Within r²SCAN+rVV10, a Ca(Mo) center in 2H-MoSe₂ is found to have a Q_Bader(Ca), q = 0 of 1.31 e, a Q_Bader(Ca), q = -1 of 1.29 e and a Q_Bader(Ca), q = -2 of 1.29 e.